{"formula": "OH-covered a-SiO2 with 4.1 OH nm⁻²", "case": "reaction O-H* + O-Mn(C5H5)* → (O)2Mn* + CpH (later ligand exchange; following O-H* + MnCp2 → O-Mn(C5H5)* + CpH; the grafted Mn is bonded to one O and one OH of the surface), 1.45 nm² cell", "xc": "transition-state theory on rev-vdW-DF2//r2SCAN+rVV10", "remark": "r2SCAN+rVV10 missed its lab check on barriers; one patch of a glass that a learned potential made; the products lie above the transition state", "log10 of the rate constant of crossing the barrier in s⁻¹ (100 °C)": 7.1, "log10 of the rate constant of crossing the barrier in s⁻¹ (200 °C)": 8.3, "log10 of the rate constant of crossing the barrier in s⁻¹ (300 °C)": 9.0, "log10 of the rate constant of crossing the barrier in s⁻¹ (400 °C)": 9.6}
{"formula": "a-Si2N2O with coverages of 1.7 nm⁻² for NH2, 3.4 nm⁻² for OH and 3.4 nm⁻² for NH", "case": "etch step (*NH)2(*O)Si(OH) + HF(g) + HF(g) → (*NH)(*O)SiF(OH) + *NH2 + HF(g) (HF breaking the Si-N back bond, with a second HF as the proton's relay), at the Si that starts bonded to O at 1.62, O at 1.66, N at 1.70 and N at 1.73 Å, whose 1.73 Å bond breaks, 1.18 nm² cell", "xc": "transition-state theory on RPBE//r2SCAN+rVV10", "remark": "r2SCAN+rVV10 missed its lab check on barriers; a higher saddle may lie on the way; its edge-sharing tetrahedra may be unusually reactive; one patch of a glass that a learned potential made; one site of one small amorphous model; the surface is metastable, as it has a lower form", "log10 of the rate constant of crossing the barrier in s⁻¹ (from the adsorbed state, 25 °C)": -3.5, "log10 of the rate constant of crossing the barrier in s⁻¹ (from the adsorbed state, 250 °C)": 3.6, "log10 of the rate constant of crossing the barrier in s⁻¹ (from the adsorbed state, 600 °C)": 7.3}